crystal  system  method  remark  result
a-In–Ga–Zn–O with cation ratio In:Ga:Zn = 1:3:2  O atom (of those within 4 Å) whose 1s level changes most at interstitial H (charge -1)  LAK ΔSCF on r²SCAN geometries  not checked against measurements; a learned potential made the glass; some sites aren't minima in HSE06; some sites include a lasting rearrangement of the glass; most sites probably have a lower form  1σ of the O 1s CLS (N = 31 sites) 0.44 eV
amorphous In-Zn oxide (In:Zn = 5:1)  O atom (of those within 4 Å) whose 1s level changes most at an O vacancy holding one H (charge +1)  LAK ΔSCF on r²SCAN geometries  not checked against measurements; a learned potential made the glass; some sites include a lasting rearrangement of the glass  1σ of the O 1s CLS (N = 21 sites) 0.30 eV